formula	space group	method	result
Sc₂Ni₂Ge	C2/c	r2SCAN meta-GGA	Ni NQCC (absolute value) 17.8 MHz; highest Ni NQR frequency 8.97 MHz; electric field gradient Vzz at Ge -3.41 ×10²¹ V/m²; asymmetry parameter of the electric field gradient at Ge 0.10; Ge NQCC (absolute value) 16.2 MHz; highest Ge NQR frequency 2.69 MHz
MgZrSb₂	P3̄m1	HSE06 hybrid DFT	calculated band gap 0.0 eV